DFT results

According to HSE06 hybrid DFT, In3AlP3As (Amm2) has a volume of 24.9 Å³ per atom.

According to GGA-PBEsol, ordered Cd0.5Zn0.5S0.5Se0.5 (P-4m2, #115) (remark: doubtful) has a static permittivity of 10.4.

According to r2SCAN meta-GGA, LaLuNb2O8 (Cm, #8) (under biaxial strain of -1% in the (001) plane) has a lowest optical phonon at the zone centre (negative if imaginary) of 70.14 cm⁻¹, a mean electronic relative permittivity of 4.836 and a long-wavelength refractive index (mean over directions) of 2.199.

According to GGA-PBEsol, La2Se3 (P21/m, #11) has a density of 5.422 g/cm³, a mean distance to the nearest neighbour of 2.963 Å, a lattice constant a of 8.002 Å, a lattice constant b of 4.424 Å, a lattice constant c of 8.948 Å and a β of the conventional cell of 95.63 °. As measured, La2Se3 (cubic, I-43d) has a density of 6.15 g/cm³.

According to r2SCAN meta-GGA, ordered In0.5Ga0.5Sb (R3m, #160) has a density of states within about 0.2 eV of the Fermi level of 0.020 states/eV per atom.

According to GGA-PBEsol, Ca3Hf2O7 (I4/mmm, #139) (remark: without LO-TO splitting) has a top optical phonon of 782 cm⁻¹.

At the r2SCAN meta-GGA level, ordered Ga0.5In0.5P (C2/m, #12) shows a theoretical band gap of 0.74 eV. In the lab, Ga0.5In0.5P (phase not stated) shows a band gap of 1.83 eV (p-type layer in tandem cell).

According to GGA-PBEsol, Nb4AuZnC2 (P-6m2) has an energy of formation of -0.45 eV per atom.